DFT results

[rev-vdW-DF2] Rb₄PtPdF₁₂ (space group No. 166), ε_biax = -1.6% in the (0001) plane: calculated lowest direct band-gap energy E_dir = 1.570 eV